DFT results

1. Zn3Mg2S3Te2 (No. 160): r2SCAN+rVV10 formation energy per atom -1.04 eV/atom
2. RuIr5Ta2C4 (No. 139): GGA-PBEsol mean density of states in a window of roughly ±0.4 eV centred on EF 0.403 states/eV per atom